First-principles data

[r2SCAN+rVV10] monoclinic (P21/c) Hf0.5Zr0.5O2 with Ti on 12.5% of the cation sites, clamped to the polar phase's (001) plane at 0% biaxial strain, in its own lowest orientation, one quasi-random Hf14Zr14Ti4O64 cell: volume per cation site = 33.77 Å³, mean in-plane stress (positive if tensile) = 0.1 GPa
[r2SCAN+rVV10] polar orthorhombic (Pca21) Hf0.5Zr0.5O2, (001) film at -1% biaxial strain, one quasi-random Hf16Zr16O64 cell: volume per cation site = 33.04 Å³, mean polar displacement of the anions from their fluorite sites = 0.296 Å, mean in-plane stress (positive if tensile) = -5.0 GPa
[r2SCAN+rVV10] polar orthorhombic (Pca21) HfO2 with Lu on 6.25% of the cation sites and compensating vacancies on 1.56% of the O sites, (001) film at 0% biaxial strain, one quasi-random Hf30Lu2O63 cell: volume per cation site = 33.37 Å³, mean polar displacement of the anions from their fluorite sites = 0.273 Å, mean in-plane stress (positive if tensile) = 0.0 GPa
[r2SCAN+rVV10] polar orthorhombic (Pca21) ZrO2 with Al on 6.25% of the cation sites and compensating vacancies on 1.56% of the O sites, (111) film, εxx = εyy = -1%, single SQS cell (Zr30Al2O63) (remark: the polar phase is strongly distorted): volume per cation site = 33.32 Å³, mean polar displacement of the anions from their fluorite sites = 0.211 Å, mean in-plane stress (positive if tensile) = -3.0 GPa
[r2SCAN+rVV10] polar orthorhombic (Pca21) HfO2 with B on 6.25% of the cation sites and compensating vacancies on 1.56% of the O sites, stress-free, one quasi-random Hf30B2O63 cell: volume per cation site = 33.09 Å³, mean polar displacement of the anions from their fluorite sites = 0.246 Å
[r2SCAN+rVV10] P42/nmc tetragonal ZrO2, Pr on 6.25% of cation sites, compensating O vacancies on 1.56% of O sites, fully relaxed Zr30Pr2O63 supercell, one special quasi-random structure: volume per cation site = 34.12 Å³
[r2SCAN+rVV10] AlN (wurtzite), Er content 25% of cation sites, zero stress, single Al36Er12N48 SQS, lowest-energy unconstrained switching path found, 48 f.u. reversed (remark: 4f levels left out): volume per cation site (at the transition state) = 24.24 Å³, c/a ratio (at the transition state) = 1.585, theoretical band gap (at the transition state) = 3.12 eV
[r2SCAN+rVV10] rock-salt Al0.75Sc0.25N with 18.8% Zr substitution and 6.25% compensating cation vacancies (both per cation site), fully relaxed Al24Sc12Zr9N48 supercell, one special quasi-random structure: volume per cation site = 19.99 Å³
[r2SCAN+rVV10] antipolar orthorhombic (Pbca) ZrO2 with Si on 9.38% of the cation sites, stress-free, one quasi-random Zr29Si3O64 cell: volume per cation site = 33.15 Å³
[r2SCAN+rVV10] wz-ZnO with In and compensating vacancies on 4.17% and 2.08% of the cation lattice sites, respectively, no applied stress, one quasirandom Zn45In2O48 supercell, single-domain homogeneous reversal by way of the h-BN-type structure: volume per cation site (at the transition state) = 22.66 Å³, c/a ratio (at the transition state) = 1.301, theoretical band gap (at the transition state) = 1.24 eV
[r2SCAN+rVV10] zinc blende AlN with Mg on 8.33% of the cation sites and Ti on 8.33% of the cation sites, stress-free, one quasi-random Al40Mg4Ti4N48 cell: volume per cation site = 21.44 Å³
[r2SCAN+rVV10] polar Pca2₁ phase of ZrO2 with 3.12 cat.% Ga and 3.12 cat.% Nb, σ = 0, Zr30GaNbO64 SQS (one configuration), homogeneous P reversal through P4_2/nmc: volume per cation site (at the transition state) = 33.91 Å³, theoretical band gap (at the transition state) = 3.76 eV
[r2SCAN+rVV10] polar orthorhombic (Pca21) Hf0.5Zr0.5O2 with Mn on 6.25% of the cation sites and compensating vacancies on 3.12% of the O sites, zero stress, single Hf15Zr15Mn2O62 SQS, lowest-energy unconstrained switching path found, 32 f.u. reversed: volume per cation site (at the transition state) = 33.26 Å³, theoretical band gap (at the transition state) = 2.19 eV
[r2SCAN+rVV10] P42/nmc tetragonal HfO2, Mg on 3.12% of cation sites, compensating O vacancies on 1.56% of O sites, film constrained in plane to the (111) net of the polar phase, biaxially strained by +3%, own lowest-energy orientation, alloy modeled by one Hf31MgO63 SQS (remark: the tetragonal cell is distorted, and is tetragonal only on average): volume per cation site = 33.85 Å³, mean in-plane stress (positive if tensile) = 2.3 GPa
[r2SCAN+rVV10] polar orthorhombic HfO2 containing Zr on 50% of the cation sites in a planar arrangement, adjacent cation planes normal to the b axis being filled in turn, Hf16Zr16O64 cell at zero stress, coherent polarization reversal along the Pbcm pathway, O ions moving across the cation planes: volume per cation site (at the transition state) = 32.63 Å³, theoretical band gap (at the transition state) = 4.63 eV
[r2SCAN+rVV10] B-substituted AlN in the layered hexagonal phase, kept flat, with B at 16.7% cation-site occupancy, pinned to the wurtzite polymorph's (0001) surface mesh, biaxial in-plane strain of +2%, cation disorder from a single Al40B8N48 SQS: volume per cation site = 18.95 Å³, c/a ratio = 1.500, mean in-plane stress (positive if tensile) = -6.6 GPa